DFT results

ScBN2 (R3) / PBE+D3(BJ) / reciprocal of the direction-averaged inverse hole effective mass: 1.807 m0
Fe2Pt3Ni3 (P4mm), +1% (001) biaxial strain / DFT-PBEsol / atomic volume: 12.7 Å3/atom
TlBiSeTe (R3m), -2% (0001) biaxial strain / DFT-r2SCAN / atomic volume: 32.3 Å3/atom
ZrGe2SiO8 (Immm) / DFT-r2SCAN / formation energy per atom: -2.41 eV/atom